First-principles data

| Formula | Symmetry | System | Method | Nearest-neighbour I–Ge distance, charge state +2 [Å] | Δr(I) from the lattice site, q = +2 [Å] | Nearest-neighbour I–Ge distance, charge state +1 [Å] | Δr(I) from the lattice site, q = +1 [Å] | Nearest-neighbour I–Ge distance, charge state 0 [Å] | Δr(I) from the lattice site, q = 0 [Å] |
|---|---|---|---|---|---|---|---|---|---|
| diamond-cubic Ge | Fd-3m | I on Ge's site | HSE | 2.78 | 0.07 | 2.79 | 0.08 | 2.72 | 0.93 |